At the r2SCAN+rVV10 level, ScPdTlCl$_6$ (P312, no. 149) shows a distance to the next valence band of its spin of 0.06 eV.
At the r2SCAN+U level, SrFe$_2$S$_4$O$_{12}$ (P2/m, no. 10) shows a distance to the next valence band of its spin of 0.00 eV.
According to r2SCAN+U, Au$_3$FeO$_6$ (C2/m, no. 12) has a distance to the next valence band of its spin of 0.10 eV.
According to r2SCAN+U, Mn$_2$MgF$_6$ (P4$_2$/mnm, no. 136) has a distance to the next valence band of its spin of 0.00 eV.
At the r2SCAN level, Na$_3$Am$_2$B$_3$O$_9$ (Amm2, no. 38) shows a distance to the next valence band of its spin of 0.19 eV.
According to r2SCAN+U+rVV10, NiTl$_2$Cl$_5$ (P4/mmm, no. 123) has a distance to the next valence band of its spin of 0.00 eV.
At the r2SCAN level, OsTl$_3$Na$_3$O$_8$ (C2/m, no. 12) shows a distance to the next valence band of its spin of 0.07 eV.
According to r2SCAN, NpCe$_3$Li$_3$S$_8$ (R$\bar{3}$m, no. 166) has a distance to the next valence band of its spin of 0.00 eV and a distance to the valence top of the other spin of 1.84 eV.